GGA-PBEsol run on α-cristobalite SiO2(101) with 4.9 single silanols per nm², band of the O-C stretch of CH bonded to two C and O (mixed with the rock of CH3 bonded to C; the higher in wavenumber of 2 such; one mode per cell) at the reacting site after the step O-SiMe3* + [AlMe2(OiPr)]2 → O-Al2Me3(OiPr)2* + SiMe4 (earlier: SiMe3(NMe2) binds at O-H and loses NMe2 as HNMe2), 1.6 nm² cell (remark: such values missed their lab check in r2SCAN+rVV10; the product may have lower forms) finished: vibrational frequency in the harmonic approximation = 988 cm^-1
rev-vdW-DF2 run on hydroxylated (-111) face of monoclinic-phase HfO2 with singly coordinated OH at 2.3 nm⁻² and bridging OH at 2.3 nm⁻², band of the skeletal bend at C bonded to Mo and O (mixed with the skeletal bend at Mo bonded to five C and O; skeletal bend at O bonded to C and Hf; the highest in wavenumber of 4 such; 2 modes per cell) at the reacting site after the step Mo(CO)6 → Mo(CO)5* + CO, in-plane cell area of 1.3 nm² (remark: such values missed their lab check in r2SCAN+rVV10; the product may have lower forms) finished: harmonic vibrational frequency (intensity-weighted average) = 529 cm^-1